{"compound": "Li2SrSnSe4", "space_group": "I-42m", "system": "(100) slab, t_film = 7.0 Å", "method": "PBEsol", "calculated smallest direct gap [eV]": 2.308}
{"compound": "WSnS3Te", "space_group": "Imm2", "system": "(010) slab, t_film = 8.7 Å", "method": "HSE06", "calculated smallest direct gap [eV]": 0.796}
{"compound": "ordered PdSe0.5S1.5", "space_group": "Pc", "system": "freestanding sheet, 2-layer-thick film", "method": "HISS", "calculated smallest direct gap [eV]": 2.401}
{"compound": "NaH3ZnO3", "space_group": "P4_2bc", "system": "(110) slab, t_film = 7.6 Å", "method": "HSE06", "calculated smallest direct gap [eV]": 5.001}
{"compound": "CaZnAsCl", "space_group": "R-3m", "method": "HSE06+D3", "calculated smallest direct gap [eV]": 1.803, "hole mass (harmonic mean over directions) [m_e]": 0.328}
{"compound": "Li4CuNCl2", "space_group": "Immm", "method": "HSE06", "calculated smallest direct gap [eV]": 2.479}
{"compound": "Bi2In2Sb2Te9", "space_group": "Cm", "method": "HSE06+D3(BJ)", "calculated smallest direct gap [eV]": 0.528}
{"compound": "LiBaBi", "space_group": "P4/nmm", "system": "(100) slab, t_film = 7.5 Å", "method": "HISS", "calculated smallest direct gap [eV]": 1.334}
{"compound": "Ca3N2", "space_group": "P-3m1", "system": "(11-20) slab, t_film = 9.6 Å", "method": "TASK", "calculated smallest direct gap [eV]": 1.960, "observed": "bulk Ca3N2 (α, anti-bixbyite, Ia-3): band gap 1.55 eV"}
{"compound": "RbBiF6", "space_group": "R-3", "system": "(11-20) slab, t_film = 3.9 Å", "method": "TM", "calculated smallest direct gap [eV]": 3.834}
{"compound": "Pb4SnSe2Te3", "space_group": "I4mm", "system": "(100) surface, 4.4 Å film", "method": "r²SCAN", "calculated smallest direct gap [eV]": 1.539}
{"compound": "Ba2Ta2O7", "space_group": "C2/m", "system": "(110) surface, 6.2 Å film", "method": "MGGAC", "calculated smallest direct gap [eV]": 4.739}